{"formula": "AlTeBr", "sg": "P21/c, No. 14", "xc": "r²SCAN+rVV10", "CBM effective mass [m_0]": 1.10}
{"formula": "Zn2AsPO7", "sg": "Cm", "xc": "r2SCAN", "effective mass of electrons at an angle of 11° to [101] [m_0]": 0.38, "electron effective mass along the b axis [m_0]": 0.41, "effective mass of electrons at an angle of 9° to [10−1] [m_0]": 0.43}
{"formula": "Sr2BiAlTe5", "sg": "Cmc21, No. 36", "xc": "r²SCAN+rVV10 shifted to the HSE06 gap", "theoretical onset–gap separation (E_onset − E_gap) [eV]": 0.26, "E_onset (direct absorption, α = 10/μm) [eV]": 2.42, "absorption coefficient at 589 nm from direct transitions [per μm]": 1.8, "ideal solar cell efficiency η (thickness L = 0.5 μm, direct absorption) [%]": 19.7}
{"formula": "Ca3Cm2Sb3O14", "sg": "P-1, No. 2", "xc": "r2SCAN", "net magnetic moment [μB per formula unit]": 13, "Js [T]": 0.52, "DOS spin polarization at EF [%]": 100}
{"formula": "Ag3Br2Cl2", "sg": "P-1, No. 2", "xc": "r²SCAN+rVV10", "Bader partial charge averaged over Ag sites [e]": 0.64, "Bader partial charge averaged over Br sites [e]": -0.41, "Bader partial charge averaged over Cl sites [e]": -0.55}
{"formula": "Mg3Ni4Ga", "sg": "I4/mmm, No. 139", "xc": "r2SCAN", "heat of formation [eV per atom]": -0.20}
{"formula": "Nb5Mo", "sg": "Cmmm", "xc": "r2SCAN", "modulus of elasticity in shear [GPa]": 21.5, "elastic modulus [GPa]": 62.0, "ν": 0.44, "crystal density [g/cm³]": 8.84, "bulk modulus [GPa]": 187, "universal elastic anisotropy index": 7.6}
{"formula": "Ba4TeS3", "sg": "Cmmm, No. 65", "xc": "r²SCAN+rVV10", "bulk modulus B0 [GPa]": 42}